HISS+SOC predicts that the (1 0 0) facet of Nb$_{2}$Au in #129 (t$_{film}$ = 8.4 Å) (remark: doubtful: it includes the strain energy of another functional's geometry) has a surface energy γ of 2.38 J m-2. DFT (r2SCAN) predicts that a neutral Fe vacancy in Hf6FeNi in C2/m (32-atom cell) has a DOS near E$_{F}$ (about ±0.4 eV) of 1.038 states/eV per atom. DFT (r2SCAN) gives the Li$_{\mathrm{Ni}}$ defect (next to 4 Cu, 1 Sb and 3 Sn) in Ni$_{6}$Cu$_{3}$Sn$_{2}$Sb in #164 (site fraction 1/24) a ΔE$_{sub}$ of -0.34 eV. r2SCAN+SOC gives TaWS$_{3}$Se in #8 a DOS near E$_{F}$ (about ±0.2 eV) of 0.433 states/eV per atom. PBEsol+D3(BJ) gives the neutral Sn$_{\mathrm{Zn}}$ defect in ZnGa$_{2}$SnO$_{6}$ in #164 (relative to the pure elements, supercell of 40 atoms) (remark: doubtful: it includes the strain energy of another functional's geometry) a formation enthalpy of -0.32 eV. hybrid DFT (HSE06) gives HfTa$_{2}$N in #129 a DOS near E$_{F}$ (about ±0.2 eV) of 0.441 states/eV per atom. DFT (r2SCAN) gives Sr$_{2}$AuAg$_{3}$Al$_{4}$ in #21 a DOS near E$_{F}$ (about ±0.4 eV) of 0.451 states/eV per atom. DFT (r2SCAN) gives the (1 1 0) facet of ZrNH in #216 (t$_{film}$ = 3.5 Å) an electron affinity (EA) of 2.28 eV. DFT (r2SCAN) gives the (10$\bar{1}$0) facet of PdZn$_{5}$ in #189 (t$_{film}$ = 8.2 Å) a mean NN distance of 2.588 Å, a film thickness t from the outermost nuclear positions of 6.578 Å and a smallest interatomic separation of 2.559 Å. hybrid DFT (HSE06) gives Ge$_{11}$C in #5 a calculated band-gap energy of 0.55 eV. HSE06+D3(BJ) gives the Zn$_{\mathrm{Al}}$ defect (site 2 of 4) in ordered AlTe$_{0.5}$Se$_{0.5}$ in #156 (site fraction 1/16) (remark: doubtful: it includes the strain energy of another functional's geometry) a ΔE$_{sub}$ of 0.94 eV. mBEEF gives RuNiCu$_{4}$ in #123 a DOS near E$_{F}$ (about ±0.4 eV) of 0.734 states/eV per atom. DFT (r2SCAN) predicts that a neutral Ba vacancy in BaLaNiBiO6 in Cm (40-atom cell) has an average outward relaxation of the first-neighbor shell around the defect of 0.096 Å and a maximum atomic displacement in the host lattice of 0.212 Å. optPBE-vdW gives MgTi$_{2}$Mo in #123 a volume per atom of 17.8 Å³ per atom. DFT (r2SCAN) predicts that the Sb$_{\mathrm{Co}}$ defect in L12 TiCo$_{3}$ (site fraction 1/24) (remark: doubtful: the cells may differ in a second way, such as a distortion that only some of them made, so their differences needn't come from the stated change) has a DOS near E$_{F}$ (about ±0.4 eV) of 0.672 states/eV per atom, a spin polarization around the Fermi energy of -73.38 %, a M$_{tot}$ per cell of 17.48 Bohr magnetons and a maximum atom-resolved spin moment of 1.774 Bohr magnetons. optB86b-vdW predicts that the (10-10) surface of Y2Pd6Sb3 in P-62m (13.1 Å film) (remark: doubtful: the cells may differ in a second way, such as a distortion that only some of them made, so their differences needn't come from the stated change) has a work function of 4.08 eV.